Computed values

## second transition state in the aqueous cleavage of the Ge-H bond of GeH2(GeH3)-H (a cluster model of germanium) by OH⁻, 3 further explicit waters, etchant at 1 mol/L, direct path with no adduct; at this point: H transfer
ωB97M-V/SMD//B3LYP-D4 results
partial charge on the central Ge from IAO population analysis: 0.68 e
charge of the departing H atom in the intrinsic atomic orbital basis: -0.47 e

## the third transition state in the aqueous cleavage of the Ge-Sn bond of Ge(OH)3-SnH3 (a cluster model of GeSn) by HF2⁻, 3 further explicit waters, etchant at 1 mol/L, associative path; at this point: Ge-F forms and H transfer
ωB97M-V/SMD//B3LYP-D4 results
partial charge on the central Ge from IAO population analysis: 1.81 e
charge of the departing Sn atom in the intrinsic atomic orbital basis: -0.17 e
WBI of the forming Ge–F bond: 0.16

## second intermediate in the aqueous cleavage of the Ge-Ge bond of Ge(SiH3)2(OH)-GeH3 (a cluster model of SiGe) by HF2⁻, 3 further explicit waters, etchant at 1 mol/L, direct path with no adduct; at this point: with the bond broken and a new group on the center
ωB97M-V/SMD//B3LYP-D4 results
partial charge on the central Ge from IAO population analysis: 0.92 e
charge of the departing Ge atom in the intrinsic atomic orbital basis: -0.33 e

## third intermediate in the aqueous oxidation of the Ge-Si bond of Ge(SiH3)(OH)2-SiH3 (a cluster model of SiGe) by H2O2 with F⁻, 3 further explicit waters, etchant at 1 mol/L, its parts already together, multistep oxidation; at this point: with the bond broken and nothing in its place
ωB97M-V/SMD//B3LYP-D4 results
partial charge on the central Ge from IAO population analysis: 0.39 e
charge of the departing Si atom in the intrinsic atomic orbital basis: 1.02 e

## fourth transition state in the aqueous cleavage of the Ge-Ge bond of Ge(OH)2-Ge on an edge of a ten-atom cage cut from germanium and capped with H, as on a (100) face (a cluster model of germanium) by HF, 3 further explicit waters, etchant at 1 mol/L, associative path; at this point: H transfer
ωB97M-V/SMD//B3LYP-D4 results
partial charge on the central Ge from IAO population analysis: 1.39 e
charge of the departing Ge atom in the intrinsic atomic orbital basis: -0.25 e

## the second intermediate in the aqueous cleavage of the Ge-Si bond of Ge(SiH3)(OH)2-SiH3 (a cluster model of SiGe) by NH2O⁻, 3 further explicit waters, etchant at 1 mol/L, associative path; at this point: with the bond broken and a new group on the center
ωB97M-V/SMD//B3LYP-D4 results
partial charge on the central Ge from IAO population analysis: 1.28 e
charge of the departing Si atom in the intrinsic atomic orbital basis: -0.28 e

## the third transition state in the aqueous cleavage of the Ge-H bond of GeH(SiH3)(OH)-H (a cluster model of SiGe) by F⁻, 3 further explicit waters, etchant at 1 mol/L, associative path; at this point: H transfer
ωB97M-V/SMD//B3LYP-D4 results
partial charge on the central Ge from IAO population analysis: 1.03 e
charge of the departing H atom in the intrinsic atomic orbital basis: -0.39 e

## second intermediate in the aqueous oxidation of the Ge-Si bond of Ge(OH)3-SiH3 (a cluster model of SiGe) by H2O2, 3 further explicit waters, etchant at 1 mol/L, multistep oxidation; at this point: with the bond broken and nothing in its place
ωB97M-V/SMD//B3LYP-D4 results
partial charge on the central Ge from IAO population analysis: 0.87 e
charge of the departing Si atom in the intrinsic atomic orbital basis: 1.02 e

## the second intermediate in the aqueous cleavage of the Ge-Si bond of Ge(OSiH3)(SiH3)2-SiH3 (a cluster model of SiGe under its native oxide) by OH⁻, 3 further explicit waters, etchant at 1 mol/L, associative path; at this point: with the bond broken and a new group on the center
ωB97M-V/SMD//B3LYP-D4 results
partial charge on the central Ge from IAO population analysis: 0.81 e
charge of the departing Si atom in the intrinsic atomic orbital basis: -0.27 e

## the intermediate in the aqueous cleavage of the Ge-F bond of [GeF5-F]²⁻ by water, 3 further explicit waters, in pure water, dissociative path; at this point: with the bond broken and nothing in its place
ωB97M-V/SMD//B3LYP-D4 results
remark: continuum solvation is poor at so high a charge
partial charge on the central Ge from IAO population analysis: 1.97 e
charge of the departing F atom in the intrinsic atomic orbital basis: -0.71 e

## the intermediate in the aqueous cleavage of the Ge-H bond of GeH(GeH3)2-H (a cluster model of germanium) by OH⁻, 6 further explicit waters, etchant at 1 mol/L, direct path with no adduct; at this point: with the bond broken and a new group on the center
ωB97M-V/SMD//B3LYP-D4 results
partial charge on the central Ge from IAO population analysis: 0.56 e
charge of the departing H atom in the intrinsic atomic orbital basis: -0.55 e
Wiberg bond order of the new Ge–O bond: 0.73

## third transition state in the aqueous oxidation of the Ge-Si bond of Ge(SiH3)(OH)2-SiH3 (a cluster model of SiGe) by HO2⁻, no further explicit waters, etchant at 1 mol/L, multistep oxidation; at this point: Ge-O forms and O-O breaks
ωB97M-V/SMD//B3LYP-D4 results
partial charge on the central Ge from IAO population analysis: 0.39 e
charge of the departing Si atom in the intrinsic atomic orbital basis: 1.03 e
WBI of the forming Ge–O bond: 0.12

## the third transition state in the aqueous cleavage of the Ge-Ge bond of Ge(SiH3)2(OH)-GeH3 (a cluster model of SiGe) by HF2⁻, 3 further explicit waters, etchant at 1 mol/L, direct path with no adduct; at this point: H transfer
ωB97M-V/SMD//B3LYP-D4 results
partial charge on the central Ge from IAO population analysis: 0.92 e
charge of the departing Ge atom in the intrinsic atomic orbital basis: -0.18 e

## the second intermediate in the aqueous cleavage of the Ge-Si bond of Ge(SiH3)(OH)2-SiH3 (a cluster model of SiGe) by water (helped by NH3), 3 further explicit waters, etchant at 1 mol/L, associative path; at this point: with the bond broken and a new group on the center
ωB97M-V/SMD//B3LYP-D4 results
partial charge on the central Ge from IAO population analysis: 1.30 e
charge of the departing Si atom in the intrinsic atomic orbital basis: -0.27 e

## third transition state in the aqueous cleavage of the Ge-H bond of Ge(GeH3)(OH)2-H (a cluster model of germanium) by F⁻, 3 further explicit waters, etchant at 1 mol/L, associative path; at this point: 2 H transfers
ωB97M-V/SMD//B3LYP-D4 results
partial charge on the central Ge from IAO population analysis: 1.37 e
charge of the departing H atom in the intrinsic atomic orbital basis: -0.38 e

## the intermediate in the aqueous cleavage of the Ge-Ge bond of GeH(GeH3)(OH)-GeH3 (a cluster model of germanium) by F⁻, 3 further explicit waters, etchant at 1 mol/L, direct path with no adduct; at this point: with the bond broken and a new group on the center
ωB97M-V/SMD//B3LYP-D4 results
partial charge on the central Ge from IAO population analysis: 1.07 e
charge of the departing Ge atom in the intrinsic atomic orbital basis: -0.38 e
Wiberg bond order of the new Ge–F bond: 0.55

## third intermediate in the aqueous oxidation of the Ge-Sn bond of GeF3-SnH3 (a cluster model of GeSn) by H2O2, 3 further explicit waters, etchant at 1 mol/L, multistep oxidation; at this point: with the bond broken and nothing in its place
ωB97M-V/SMD//B3LYP-D4 results
partial charge on the central Ge from IAO population analysis: 1.01 e
charge of the departing Sn atom in the intrinsic atomic orbital basis: 1.10 e

## the third transition state in the aqueous cleavage of the Ge-H bond of GeH3-H by OH⁻, 3 further explicit waters, etchant at 1 mol/L, associative path; at this point: H transfer
ωB97M-V/SMD//B3LYP-D4 results
partial charge on the central Ge from IAO population analysis: 0.79 e
charge of the departing H atom in the intrinsic atomic orbital basis: -0.51 e

## TS2 for Ge–Si cleavage in GeH$_{2}$(SiH$_{3}$)-SiH$_{3}$ (SiGe cluster model) by F⁻ in water, 3 further explicit waters, etchant at 1 mol/L, direct path with no adduct; at this point: H transfer
ωB97M-V/SMD//B3LYP-D4 results
partial charge on the central Ge from IAO population analysis: 0.66 e
charge of the departing Si atom in the intrinsic atomic orbital basis: -0.03 e

## second transition state in the aqueous oxidation of the Ge-Ge bond of GeF3-GeH3 (a cluster model of germanium) by peracetic acid, 3 further explicit waters, etchant at 1 mol/L, multistep oxidation; at this point: H transfer
ωB97M-V/SMD//B3LYP-D4 results
partial charge on the central Ge from IAO population analysis: 1.01 e
charge of the departing Ge atom in the intrinsic atomic orbital basis: 0.83 e

## second transition state in the aqueous oxidation of the Ge-Si bond of GeH2(SiH3)-SiH3 (a cluster model of SiGe) by H2O2 with F⁻, 3 further explicit waters, etchant at 1 mol/L, its parts already together, multistep oxidation; at this point: Ge-Si breaks
ωB97M-V/SMD//B3LYP-D4 results
partial charge on the central Ge from IAO population analysis: -0.44 e
charge of the departing Si atom in the intrinsic atomic orbital basis: 1.07 e

## third transition state in the aqueous cleavage of the Ge-Si bond of Ge(SiH3)(OH)2-SiH3 (a cluster model of SiGe) by F⁻, no further explicit waters, etchant at 1 mol/L, associative path; at this point: H transfer
ωB97M-V/SMD//B3LYP-D4 results
partial charge on the central Ge from IAO population analysis: 1.35 e
charge of the departing Si atom in the intrinsic atomic orbital basis: -0.01 e

## third transition state in the aqueous cleavage of the Ge-Ge bond of Ge(SiH3)2(OH)-GeH3 (a cluster model of SiGe) by water, 3 further explicit waters, in pure water, associative path; at this point: H transfer
ωB97M-V/SMD//B3LYP-D4 results
partial charge on the central Ge from IAO population analysis: 0.81 e
charge of the departing Ge atom in the intrinsic atomic orbital basis: -0.33 e

## first intermediate in the aqueous cleavage of the Ge-Ge bond of GeH(GeH3)2-GeH3 (a cluster model of germanium) by water, 3 further explicit waters, in pure water, direct path with no adduct; at this point: with the bond broken and a new group on the center
ωB97M-V/SMD//B3LYP-D4 results
partial charge on the central Ge from IAO population analysis: 0.54 e
charge of the departing Ge atom in the intrinsic atomic orbital basis: -0.32 e
Wiberg bond order of the new Ge–O bond: 0.67